{"compound": "Co3Ni4Fe", "space_group": "P2/m", "method": "SevenNet-0 (machine-learned potential)", "bulk modulus K [GPa]": 171}
{"compound": "tantalum niobium oxide (TaNbO5)", "space_group": "C2/m", "system": "at 6 gigapascals", "method": "HSE06@PBE", "calculated electronic band gap [eV]": 3.78}